Calculated properties

At the r2SCAN on a learned potential's paths level, Ca vacancy migration in GaNi₇Ca₂P₃ (space group I4̄m2, #119) (path: the easiest) shows a diffusion energy barrier of 0.86 eV. According to r²SCAN, Cr migration by the interstitial mechanism in Ga2O3 (space group C2/m) (β-phase, charge +3, unpaired electrons: 3) (remark: In r2SCAN a form with the displaced host atom further from the guest, or the host further rearranged, lies up to 0.3 eV below the lowest compact form; By the program's test, r2SCAN's top is a crossing of two electronic states, and not a smooth saddle) has a migration barrier along [0 0 1] of 1.43 eV.